DFT results

Task: estimate the r²SCAN+rVV10 result for an isolated Rh adatom on a 1T-PtSe$_2$ monolayer.
Answer: nearest Se neighbor distance at the minimum-energy binding site 2.29 Å, height above the topmost atom of the clean surface at the most stable adsorption site 1.06 Å, Bader charge at the most stable site 0.16 e and magnitude of the adatom's Hirshfeld magnetic moment (spin only) at the lowest-energy site 0.54 μB

Task: estimate the r²SCAN+rVV10 result for Ag/ML-WSe$_2$ (single adatom) at 3% biaxial tension.
Answer: d$_{min}$(adatom–Se) at the saddle point of the lowest-energy hopping path 2.79 Å, adatom z coordinate at the saddle point of the easiest hop, with the clean surface's topmost atom at z = 0 2.19 Å, Bader charge at the saddle point of the lowest-barrier hop 0.11 e and absolute Hirshfeld spin moment of the adatom at the saddle point of the easiest hop 0.58 μB